Crystal  Space group  Functional  Remark  Alloy formation enthalpy from the P63/mmc parent compounds SrLiSn and SrLiAl [meV per atom]
Sr4Li4Al3Sn  P3m1  GGA-PBEsol  doubtful: the cell and its end members may not have kept one structure  -3.071